Computed values

## the reaction CCCC* → CCC* + C* on Al/Ir-terminated IrAl(110)
rev-vdW-DF2 results
stretched C–C distance of the dissociating bond in the transition state: 2.11 Å
abs(ν_imag) at the TS, rigid slab: 378 cm-1
net Bader charge of the adsorbate at the transition state: -2.03 e
change in forward activation energy on including zero-point energy: -0.07 eV

## the reaction CHCC* → CHC* + C* on Ru(10-11)
rev-vdW-DF2 results
stretched C–C distance of the dissociating bond in the transition state: 1.82 Å
abs(ν_imag) at the TS, rigid slab: 438 cm-1
net Bader charge of the adsorbate at the transition state: -1.24 e
change in forward activation energy on including zero-point energy: -0.06 eV

## the reaction NCCN* → 2 CN* on Ir(211)
rev-vdW-DF2 results
stretched C–C distance of the dissociating bond in the transition state: 1.90 Å
abs(ν_imag) at the TS, rigid slab: 349 cm-1
net Bader charge of the adsorbate at the transition state: -0.85 e
change in forward activation energy on including zero-point energy: -0.08 eV

## CH2CHCH2* dissociation to CH2CH* + CH2* on NiSi2(111)-Si
rev-vdW-DF2 results
stretched C–C distance of the dissociating bond in the transition state: 2.54 Å
abs(ν_imag) at the TS, rigid slab: 266 cm-1
net Bader charge of the adsorbate at the transition state: -1.98 e
change in forward activation energy on including zero-point energy: -0.13 eV

## CH2CO* → CH2* + CO* on Rh(211)
rev-vdW-DF2 results
stretched C–C distance of the dissociating bond in the transition state: 1.77 Å
abs(ν_imag) at the TS, rigid slab: 396 cm-1
net Bader charge of the adsorbate at the transition state: -0.27 e
change in forward activation energy on including zero-point energy: -0.04 eV

## CCCHO* → HCO* + C2* on Mo(110)
rev-vdW-DF2 results
stretched C–C distance of the dissociating bond in the transition state: 2.04 Å
abs(ν_imag) at the TS, rigid slab: 291 cm-1
net Bader charge of the adsorbate at the transition state: -2.24 e
change in forward activation energy on including zero-point energy: -0.10 eV

## CH2CC* → CH2* + C2* on Cu(111)
rev-vdW-DF2 results
stretched C–C distance of the dissociating bond in the transition state: 2.35 Å
abs(ν_imag) at the TS, rigid slab: 226 cm-1
net Bader charge of the adsorbate at the transition state: -1.13 e
change in forward activation energy on including zero-point energy: -0.09 eV

## the reaction CHCHCCHCHC* → CHCCHCHC* + CH* on Ni(111)
rev-vdW-DF2 results
remark: the barrier may be too low, as DFT didn't follow the whole path
stretched C–C distance of the dissociating bond in the transition state: 1.98 Å
abs(ν_imag) at the TS, rigid slab: 86 cm-1
net Bader charge of the adsorbate at the transition state: -1.22 e
change in forward activation energy on including zero-point energy: -0.08 eV

## reaction C2H6* → 2 CH3* on Si-terminated MnP-type RhSi(011) (axes b < a < c)
rev-vdW-DF2 results
stretched C–C distance of the dissociating bond in the transition state: 2.28 Å
abs(ν_imag) at the TS, rigid slab: 670 cm-1
net Bader charge of the adsorbate at the transition state: -0.24 e
change in forward activation energy on including zero-point energy: -0.13 eV

## reaction cyclo[CCCHCHCH]* → CHCHCHCC* on Al-terminated θ-CuAl2(001)
rev-vdW-DF2 results
stretched C–C distance of the dissociating bond in the transition state: 2.36 Å
abs(ν_imag) at the TS, rigid slab: 347 cm-1
net Bader charge of the adsorbate at the transition state: -2.65 e
change in forward activation energy on including zero-point energy: -0.10 eV

## C2H2* → 2 CH* on Co(0001)
rev-vdW-DF2 results
stretched C–C distance of the dissociating bond in the transition state: 1.89 Å
abs(ν_imag) at the TS, rigid slab: 517 cm-1
net Bader charge of the adsorbate at the transition state: -0.85 e
change in forward activation energy on including zero-point energy: -0.07 eV

## reaction ring-C6* → chain-C6* on Ru/Si-terminated CsCl-type RuSi(110), chain-C6: a chain of bare carbon atoms, ring-C6: a ring of bare carbon atoms
rev-vdW-DF2 results
stretched C–C distance of the dissociating bond in the transition state: 2.17 Å
abs(ν_imag) at the TS, rigid slab: 462 cm-1
net Bader charge of the adsorbate at the transition state: -3.38 e
change in forward activation energy on including zero-point energy: -0.08 eV